Calculated properties

| Formula | Space group | System | Functional | Result | experimental value |
|---|---|---|---|---|---|
| CsNa₂P₃Rb₂Si | Cmce | - | LAK | volumetric mass density 3.08 g cm⁻³; energy relative to competing phases 14 meV atom⁻¹ | - |
| Ni3HfO5 | Cm | - | r2SCAN+U | volumetric mass density 7.58 g cm⁻³; energy relative to competing phases 121 meV atom⁻¹ | - |
| C₃CuGa₂Hf₂Mn₄ | Cmcm | - | r²SCAN | mean atomic volume 12.2 A^3/atom | - |
| Ca₂Si₄W₃ | P2₁/c | - | r²SCAN | volumetric mass density 8.24 g cm⁻³; cohesive energy per atom 5.50 eV/atom; N(E_F) 0.234 per eV per atom | - |
| CaMgO2 | P4/n | - | r²SCAN | volumetric mass density 3.33 g cm⁻³; energy relative to competing phases 117 meV atom⁻¹; cohesive energy per atom 5.35 eV/atom | - |
| CrCuF₈ | Cmcm | - | the RPA on the spins' coupling (on r2SCAN+U's orbitals) | RPA energy gain of ferromagnetic over antiparallel alignment -58 meV per magnetic atom | - |
| InTiO3 | Pbca | - | r2SCAN+U | volumetric mass density 5.22 g cm⁻³; energy relative to competing phases 35 meV atom⁻¹ | - |
| AuGaSiO5 | C2/m | - | r²SCAN | mean atomic volume 11.6 A^3/atom | - |
| CdNi₂Pb | Fm3̄m | (110) surface plane, without spin polarization | r2SCAN+rVV10 | vacuum work function 4.42 eV | - |
| beta-O₅PV₂ | I4₁/amd | - | r2SCAN+U | volumetric mass density 3.92 g cm⁻³; N(E_F) 0.057 per eV per atom | - |
| B₂Ir₅ScSnV | Pmc2₁ | (010) surface plane | r²SCAN | surface formation energy 2.19 J/m2 | - |
| MnN₃V₅ | Cm | - | r²SCAN | mean atomic volume 10.4 A^3/atom | - |
| Ni₂ScSi₂Zr | P6̄m2 | - | r²SCAN | formation enthalpy -0.84 eV/atom | - |
| FeInO₅Pt | Cc | - | r2SCAN+U | volumetric mass density 8.37 g cm⁻³; energy relative to competing phases 162 meV atom⁻¹ | - |
| Mn2Au3Sb3 | F-43m | - | r2SCAN+rVV10 | volumetric mass density 9.87 g cm⁻³; energy relative to competing phases 124 meV atom⁻¹; cohesive energy per atom 3.42 eV/atom; N(E_F) 0.23 per eV per atom | - |
| HfSn₃ | Pmmm | - | r²SCAN | volumetric mass density 8.58 g cm⁻³; energy relative to competing phases 42 meV atom⁻¹; cohesive energy per atom 4.19 eV/atom; N(E_F) 0.31 per eV per atom | - |
| GeSn₆ | R3̄ | - | r²SCAN | volumetric mass density 5.58 g cm⁻³; energy relative to competing phases 22 meV atom⁻¹; cohesive energy per atom 3.33 eV/atom; N(E_F) 0.01 per eV per atom | - |
| O₇SrW₂ | P1̄ | - | r²SCAN | volumetric mass density 6.68 g cm⁻³; energy relative to competing phases 24 meV atom⁻¹; cohesive energy per atom 6.40 eV/atom | - |
| AlGeMn₄Sn | P6/mmm | - | r²SCAN | formation enthalpy 0.03 eV/atom | - |
| Mn2BiAs | Pnma | - | r²SCAN | mean atomic volume 20.9 A^3/atom | - |
| Bi2SbSe5 | P2/m | - | r2SCAN+rVV10 | volumetric mass density 6.72 g cm⁻³; energy relative to competing phases 19 meV atom⁻¹; cohesive energy per atom 3.02 eV/atom; N(E_F) 0.03 per eV per atom | - |
| CuVO2 | C2/m | - | r2SCAN+U | E(trial's own order) − E(lowest order found, collinear or not) 0.0 meV per magnetic atom; non-collinear energy gain ΔE at fixed cell and atomic positions 0.0 meV per magnetic atom; energy lowering from the most stable collinear to a non-collinear spin structure 0.0 meV per magnetic atom; noncoplanar stabilization energy relative to the most stable coplanar or collinear spin configuration 0.0 meV per magnetic atom; μ₀M (noncollinearity allowed) 0.00 T; net magnetic moment per magnetic atom with unconstrained spin directions 0.00 μB | - |
| In₇Si | P2₁/m | - | r²SCAN | volumetric mass density 6.73 g cm⁻³; cohesive energy per atom 2.65 eV/atom; N(E_F) 0.42 per eV per atom | - |
| IScTe | Pmmn | - | r2SCAN+rVV10 | volumetric mass density 4.93 g cm⁻³; energy relative to competing phases 5 meV atom⁻¹; cohesive energy per atom 4.16 eV/atom | - |
| MnNb₂ | P4₂/mnm | - | r²SCAN | mean atomic volume 16.6 A^3/atom | - |
| CuIrO₃ | Cmmm | - | r²SCAN | volumetric mass density 8.99 g cm⁻³; energy relative to competing phases 138 meV atom⁻¹; cohesive energy per atom 4.65 eV/atom; N(E_F) 0.48 per eV per atom | - |
| Al₁₀O₄₄Si₁₅ | P1 | - | HSE | mean atomic volume 15.3 A^3/atom | - |
| scandium monosilicide | Immm | - | r²SCAN | volumetric mass density 3.22 g cm⁻³; energy relative to competing phases 84 meV atom⁻¹; cohesive energy per atom 5.13 eV/atom; N(E_F) 0.46 per eV per atom | ScSi (CrB type, Cmcm): density 3.36 g/cm³ |
| AtCrSe | Pmmn | - | HSE | theoretical energy band gap 0.56 eV | - |
| Cl₆I₆K₂Pt₃Ti | C2/m | - | r²SCAN | formation enthalpy -1.09 eV/atom | - |
| Si2B11P | Cmc21 | - | r²SCAN | volumetric mass density 2.38 g cm⁻³; energy relative to competing phases 89 meV atom⁻¹; cohesive energy per atom 5.87 eV/atom | - |
| F₇NiSc | P2₁ | - | derived from VASP (r2SCAN) and from the RPA on formation and cohesion (on r2SCAN's orbitals) | abs(ΔE_f(RPA) − ΔE_f(DFT)) 0.23 eV/atom | - |